Calculated properties

compound	system	theory	remark	pairing energy for $\mathrm{Zn_{In}}$ (q = -1) + $\mathrm{V_{In}}$ (q = -3) ⇌ ($\mathrm{Zn_{In}}$-$\mathrm{V_{In}}$) (q = -4) (isolated defects minus complex) [eV]
cubic indium oxide	Zn at the In position paired with an In monovacancy	r2SCAN	Zn_In–v_In(-4) may not be converged	-0.96